Computed values

According to RPBE, a single Zn adatom at a close-packed step of Rh(100) (remark: the same calculation in r2SCAN+rVV10 missed its lab check on metal adatoms) has an adsorption energy at the step's foot, from the free atom (negative if bound) of -1.976 eV.